Computed values

r2SCAN gives SmCrS₃ (space group Pnma) a nearest neighbours (Cr–S) of 2.37 Å and a nearest neighbours (Sm–S) of 2.91 Å.